DFT-PBEsol predicts that cubic CoGaSn (No. 216) has a bulk modulus B0 of 121 GPa.